Simulation summary

* MgSeO4 (I-4): MS0 volume 18.6 Å³ per atom
* Ca2Ga3Al (Cm): HSE06 theoretical band gap 0.00 eV